metacinnabar (mercury sulfide), (110) surface, 10.4 Å thick / DFT-PBEsol / EA 5.01 eV
In4GaAlP6 (Pm), neutral antisite Al on the P sublattice (AlP) (next to 1 Ga and 3 In), 24-atom supercell, referenced to the pure elements / PET-OMat-S (machine-learned potential) / formation enthalpy 2.35 eV
CdTiCl6 (C2), sheet, 1 layer / LAK / EA 5.82 eV
brucite (MgH2O2), sheet, 2L / PBE+D3(BJ) / energy of cleavage 0.61 J/m²
Fe4S2TeSe, sheet / DFT-PBEsol / E_vac − EF 4.83 eV
WMoSSe3 (Pmn21), substitutional vanadium on the Mo site, 1/4 substitution / r2SCAN+rVV10 (remark: doubtful: it includes the strain energy of another functional's geometry) / energy of substitution 0.02 eV
(010)-oriented Ga3PSb2 surface (Imm2), 6.3 Å thick / DFT-PBE / EA 4.72 eV
Li2PtOsO6 (R-3) / LAK / electronic density of states near the Fermi level (within about 0.4 eV) 0.405 states/eV per atom